ordered AlSb0.5P0.5 (I-42d) was studied in r2SCAN+rVV10, where its mean electron mass equals 0.36 electron masses.
The (011) surface of NaSCN (Pnma) was studied in DFT-r2SCAN, where its surface energy equals 0.13 J/m².
monoclinic Y2O3 (C2/m) was studied in r2SCAN+rVV10, where its density equals 5.50 g/cm³, its energy above competing phases equals 22 meV/atom and its cohesive energy equals 7.35 eV/atom. When it is measured, the density is 5.43 g/cm³ (monoclinic). When Y2O3 (Ia-3) is measured, the cohesive energy is 6.92 eV per atom.
Within DFT-r2SCAN, a neutral vacant N site in ScTiN (Pnma) (N-rich growth conditions) is found to have a defect formation energy of 4.74 eV.
Cs3In2I7 (I4/mmm) was studied in r2SCAN+rVV10, where its volume equals 46.7 Å³ per atom.
Ti24Ga8C16O (P3m1) (non-spin-polarized) was studied in DFT-r2SCAN, where its density equals 5.22 g/cm³, its cohesive energy equals 6.27 eV/atom and its states at Fermi level equals 0.29 per eV per atom.
Within DFT-r2SCAN, the (201) surface of Ti3Rh5 (Pbam) is found to have a work function of 4.56 eV.
Within DFT-r2SCAN, Ta11Al4 (P2/m) is found to have a shear modulus of 93 GPa and a Young's modulus of 240 GPa.